## AgHgLa2 (No. 225)
PET-OMAD-S (machine-learned potential) results
speed of sound (longitudinal, polycrystalline): 2.679 km/s
v_t (polycrystal): 0.822 km/s
Debye temperature Θ_D from the average sound velocity: 92.33 K